compound & symmetry & method & result \\
\hline
CaZn(SO$_4$)$_2$ & C2/m, no. 12 & r²SCAN shifted to the HSE06 gap & refractive index for 589 nm light polarised parallel to the b-axis 1.64; refractive index n$_a$ at 589 nm 1.64; RI (λ = 589 nm, ⊥ ab plane) 1.66 \\
LiCrO$_3$F & C2/m, no. 12 & r²SCAN shifted to the HSE06 gap & 589 nm index of refraction with vibration direction nearly normal to (001) 1.70; index of refraction at 3° to the a-axis for a wavelength of 589 nm 2.02; refractive index for 589 nm light polarised parallel to the b-axis 2.04 \\
InSnVCl$_6$ & P312, no. 149 & r²SCAN+U+rVV10 shifted to the HSE06 gap & real part of the refractive index at 589 nm with the electric field perpendicular to c 1.59; index of refraction along c at a wavelength of 589 nm 2.11 \\
alpha-NaNH$_2$ & Fddd, no. 70 & r²SCAN shifted to the HSE06 gap & refractive index n$_a$ at 589 nm 1.55; refractive index for 589 nm light polarised parallel to the b-axis 1.62; index of refraction along c at a wavelength of 589 nm 1.52 \\